{"compound": "SiF3/Ir(100) adsorption system", "method": "rev-vdW-DF2", "remark": "this method missed its lab check", "formation energy w.r.t. HF(g) + SiH4(g) + H2(g) [eV]": -5.21}
{"compound": "CH2 adsorbed on Rh(111) precovered with 11.9 F per nm²", "system": "1.01 nm² cell", "method": "r2SCAN+rVV10//rev-vdW-DF2", "remark": "the same calculation in rev-vdW-DF2 missed its lab check on clean surfaces; the slab's lower magnetic state isn't used", "E_form using CH4 gas and H2 gas as references [eV]": 1.15, "ΔE_ads relative to the clean surface (positive = weaker adsorption) [eV]": 0.54}